[vdW-DF3-opt2] Ir2AgRu4 in Imm2, at 2 GPa: average DOS within approximately ±0.2 eV of the Fermi level = 0.994 states/eV per atom